hexagonal K2AgAuTe2 (P-6m2, hexagonal) / MACE-MPA-0 (machine-learned potential) / formation energy: -0.69 eV atom⁻¹
monoclinic Sc2Fe7 (C2/m, monoclinic) / GGA-PBEsol / average Sc-site bond length (16 nearest neighbors): 2.857 Å
monoclinic In2Ga3P4As (Cm, monoclinic), +1% uniaxial deformation along [100] / GFN1-xTB (tight binding) / volume: 23.9 Å^3/atom
Mo4IrCoSi2 (P-4m2) / GGA-PBEsol / volume: 13.7 Å^3/atom